Within DFT (r2SCAN), the (105) CeFe₂Si₂ surface [I4/mmm] is found to have a work function of 3.4 eV.